At the PBEsol level, Pb$_{4}$S$_{2}$SeTe in P4mm (+4.5% uniaxial strain along [100]) shows an energy difference ΔE with respect to the unstrained lattice of 9.068 meV/atom and a uniaxial tensile stress (negative in compression) of 2.260 GPa.